DFT results

We ran r2SCAN+rVV10 on monoclinic Rb2Ca3Br8 [C2/m] and found that its electron density of states mass is 0.41 m_e, its effective density of conduction states at 300 K is 6.7e+18 per cm³, its distance to the next conduction band is 0.41 eV, its hole mass is 7.1 m_e, its hole density of states mass is 8.3 m_e and its effective density of valence states at 300 K is 6e+20 per cm³.

When cubic Li4TlF7 [F-43m] is calculated with r²SCAN, the electron density of states mass is 0.86 m_e, the effective density of conduction states at 300 K is 2e+19 per cm³, the hole mass is 6.8 m_e, the hole density of states mass is 20 m_e, the effective density of valence states at 300 K is 2.3e+21 per cm³ and the distance to the next valence band is 0.00 eV.

When monoclinic KAgYBr6 [C2] is calculated with r2SCAN+rVV10, the electron density of states mass is 6.2 m_e, the effective density of conduction states at 300 K is 3.9e+20 per cm³, the distance to the next conduction band of its spin is 3.71 eV, the hole mass is 7.3 m_e, the hole density of states mass is 8.5 m_e and the effective density of valence states at 300 K is 6.2e+20 per cm³.

When orthorhombic CsLiLa2O4 [Cmcm] is calculated with r²SCAN, the electron density of states mass is 0.93 m_e, the effective density of conduction states at 300 K is 2.2e+19 per cm³, the distance to the next conduction band is 0.13 eV, the hole mass is 5.1 m_e, the hole density of states mass is 8.5 m_e and the effective density of valence states at 300 K is 6.2e+20 per cm³.

When monoclinic Ba2Zn2(PO4)2(TeO3) [P2_1/c] is calculated with r²SCAN, the electron density of states mass is 9.4 m_e, the effective density of conduction states at 300 K is 7.2e+20 per cm³, the distance to the next conduction band is 0.00 eV, the hole mass is 6.7 m_e, the hole density of states mass is 8.6 m_e and the effective density of valence states at 300 K is 6.3e+20 per cm³.

When ScGaS3 [Pnma] is calculated with r²SCAN, the electron density of states mass is 2.9 m_e, the effective density of conduction states at 300 K is 1.2e+20 per cm³, the distance to the next conduction band is 0.00 eV, the hole mass is 1.3 m_e, the hole density of states mass is 2.0 m_e and the effective density of valence states at 300 K is 7.4e+19 per cm³.

When rhombohedral CaIn2As2O7 [R32] is calculated with r²SCAN, the electron density of states mass is 0.97 m_e, the effective density of conduction states at 300 K is 2.4e+19 per cm³, the distance to the next conduction band is 0.97 eV, the hole mass is 3.3 m_e, the hole density of states mass is 8.6 m_e and the effective density of valence states at 300 K is 6.3e+20 per cm³.

When orthorhombic AgBiPtS3 [P2_12_12_1] is calculated with r²SCAN, the electron density of states mass is 1.3 m_e, the effective density of conduction states at 300 K is 3.6e+19 per cm³, the distance to the next conduction band is 0.20 eV, the hole mass is 1.3 m_e, the hole density of states mass is 2.2 m_e and the effective density of valence states at 300 K is 8.4e+19 per cm³.